{"formula": "CsRb3Cu2As2", "sg": "#6", "case": "neutral As on the Cu site (As_Cu), 32 atoms/cell", "xc": "DFT (r2SCAN)", "average displacement of first-nearest-neighbor atoms away from the defect site [Å]": -0.065, "max. displacement of host atoms [Å]": 0.552}
{"formula": "Ba5Bi2O2", "sg": "C2/m", "xc": "hybrid DFT (HSE06)", "remark": "doubtful", "CBM effective mass [m_e]": 0.65}
{"formula": "RbAu2PSe4(100) surface", "sg": "#23", "case": "12.8 Å thick layer", "xc": "DFT (LDA)", "calculated direct band gap [eV]": 1.113}
{"formula": "Heusler TiPd2Al", "sg": "Fm-3m", "case": "Hf substituting for Ti, 1 in 8", "xc": "DFT-PBEsol", "ΔE_sub [eV]": -0.18}